Simulation summary

orthorhombic Re₃CrN₂ [Amm2, no. 38], neutral V_N, N-rich conditions
functional: r2SCAN
E_f: 1.83 eV

AgB3O5 [P212121]
functional: DD-r²SCANH with spin-orbit coupling
calculated VBM–CBM gap: 7.10 eV